{"formula": "Pd5Pt3GeSi7", "sg": "Pm", "xc": "PBEsol", "formation energy [eV/atom]": -0.65}
{"formula": "In3TlCs4I8", "sg": "P-3m1", "xc": "PET-OMAD-S (machine-learned potential)", "formation energy [eV/atom]": -1.08}
{"formula": "GaIn2Al3Te3Se3", "case": "2D form", "xc": "LDA", "remark": "doubtful: it includes the strain energy of another functional's geometry", "formation energy [eV/atom]": -0.41}
{"formula": "BiSbBr6", "sg": "C2", "xc": "r2SCAN+D3(BJ)", "remark": "doubtful: it includes the strain energy of another functional's geometry", "formation energy [eV/atom]": -0.95}